Ni₆O₅(O₂) in No. 164 | r2SCAN+U | formation energy per atom: -1.11 eV/atom
BaY₂F₈ in No. 12 | r2SCAN | formation energy per atom: -4.43 eV/atom
CsRbSc2O4 in Pc | r2SCAN+rVV10 | formation energy per atom: -2.95 eV/atom
RhVO₄ in No. 4 | r2SCAN+U | formation energy per atom: -1.78 eV/atom
LiAgZnSiO₄ in No. 82 | r2SCAN | formation energy per atom: -2.03 eV/atom
HfTe₈ in No. 148 | r2SCAN+rVV10 | formation energy per atom: -0.26 eV/atom
Hf2CN in R-3m | r2SCAN | formation energy per atom: -1.58 eV/atom
Cs5SbTe4O4F26 in P1 | r2SCAN | formation energy per atom: -2.38 eV/atom